Simulation summary

Within RPBE on r2SCAN geometries, an additional hafnium atom in the amorphous Ru50Zr50 matrix (optimized from starting points in the largest free-volume pockets, avg. over sites) (remark: the same calculation in r2SCAN missed its lab check; a learned potential made the glass; other atoms move most in some hops; single hops understate the barrier to diffusion) is found to have a min Em (single hop) of 1.19 eV.
an additional vanadium atom in the amorphous Cu50Zr50 matrix (optimized from starting points in the largest free-volume pockets, avg. over sites) was studied in RPBE on r2SCAN geometries (remark: the same calculation in r2SCAN missed its lab check; a learned potential made the glass; single hops understate the barrier to diffusion), where its min Em (single hop) equals 0.63 eV.
an additional potassium atom in the amorphous Ta40W35Si25 matrix (optimized from starting points in the largest free-volume pockets, avg. over sites) was studied in DFT-r2SCAN (remark: this method missed its lab check; a learned potential made the glass; single hops understate the barrier to diffusion), where its min Em (single hop) equals 1.86 eV and its solution energy at the saddle point of the lowest-barrier hop, relative to bulk K equals 7.81 eV.
an additional hafnium atom in the amorphous Ru37Ta37N26 matrix (optimized from starting points in the largest free-volume pockets, avg. over sites) was studied in DFT-r2SCAN (remark: this method missed its lab check; a learned potential made the glass; other atoms move most in some hops; single hops understate the barrier to diffusion), where its min Em (single hop) equals 2.21 eV and its solution energy at the saddle point of the lowest-barrier hop, relative to bulk Hf equals 1.30 eV.
an additional phosphorus atom in the amorphous W36Si14N50 matrix (optimized from starting points in the largest free-volume pockets, avg. over sites) was studied in RPBE on r2SCAN geometries (remark: the same calculation in r2SCAN missed its lab check; a learned potential made the glass; some hops end in hardly any well; some hops don't start from their lowest state; the glass settled further at some sites; single hops understate the barrier to diffusion), where its min Em (single hop) equals 1.24 eV and its solution energy at the saddle point of the lowest-barrier hop, relative to bulk P equals 1.65 eV.
an additional zinc atom in the amorphous W2C matrix (optimized from starting points in the largest free-volume pockets, avg. over sites) was studied in DFT-r2SCAN (remark: this method missed its lab check; a learned potential made the glass; the glass settled further at some sites; some hops don't start from their lowest state; single hops understate the barrier to diffusion), where its min Em (single hop) equals 2.23 eV and its solution energy at the saddle point of the lowest-barrier hop, relative to bulk Zn equals 3.38 eV.
an additional boron atom in the amorphous MoN matrix (optimized from starting points in the largest free-volume pockets, avg. over sites) was studied in PBEsol on r2SCAN geometries (remark: the same calculation in r2SCAN missed its lab check; a learned potential made the glass; single hops understate the barrier to diffusion), where its min Em (single hop) equals 1.04 eV and its solution energy at the saddle point of the lowest-barrier hop, relative to bulk B equals 0.60 eV.
an extra Ti atom in amorphous Mo2C (relaxed from the largest voids, mean over sites) was studied in RPBE on r2SCAN geometries (remark: the same calculation in r2SCAN missed its lab check; a learned potential made the glass; single hops understate the barrier to diffusion), where its min Em (single hop) equals 1.85 eV and its solution energy at the saddle point of the lowest-barrier hop, relative to bulk Ti equals 1.86 eV.
Within RPBE on r2SCAN geometries, an additional silver atom in the amorphous Ru50Ti50 matrix (optimized from starting points in the largest free-volume pockets, avg. over sites) (remark: the same calculation in r2SCAN missed its lab check; a learned potential made the glass; a lower path may be missing; the glass settled further at some sites; other atoms move most in some hops; single hops understate the barrier to diffusion) is found to have a min Em (single hop) of 1.09 eV.
Within DFT-r2SCAN, an additional potassium atom in the amorphous Ru72B28 matrix (optimized from starting points in the largest free-volume pockets, avg. over sites) (remark: this method missed its lab check; a learned potential made the glass; other atoms move most in some hops; single hops understate the barrier to diffusion) is found to have a min Em (single hop) of 2.45 eV.
Within DFT-r2SCAN, an additional tantalum atom in the amorphous Mo2C matrix (optimized from starting points in the largest free-volume pockets, avg. over sites) (remark: this method missed its lab check; a learned potential made the glass; other atoms move most in some hops; some hops don't start from their lowest state; single hops understate the barrier to diffusion) is found to have a min Em (single hop) of 2.19 eV and a solution energy at the saddle point of the lowest-barrier hop, relative to bulk Ta of 3.00 eV.
an additional magnesium atom in the amorphous TaN matrix (optimized from starting points in the largest free-volume pockets, avg. over sites) was studied in RPBE on r2SCAN geometries (remark: the same calculation in r2SCAN missed its lab check; a learned potential made the glass; some hops end in hardly any well; single hops understate the barrier to diffusion), where its min Em (single hop) equals 1.59 eV.